Q: What does DFT (r2SCAN) give for an O atom (bonded to 2 In and 1 Ga; to 2 In and 2 Ga without the defect; 2.38 Å from the defect) at an O vacancy (charge +2; the missing O was bonded to 2 In, 1 Ga and 1 Zn; nearest metals Zn at 2.0 Å, In at 2.4 Å, Ga at 2.6 Å, In at 2.8 Å and Zn at 3.2 Å) in InGaZnO4 quenched into the amorphous state at 3 K ps⁻¹ (remark: not checked against measurements; a learned potential made the glass; without the cell's charged background, about 0.2 eV higher per unit of positive charge; with the core hole its sign may differ)?
A: The initial-state O 1s binding-energy shift (relative to its element's mean in the defect-free film) is -0.12 eV and the initial-state O 1s binding-energy shift (relative to the same atom without the defect) is -0.30 eV.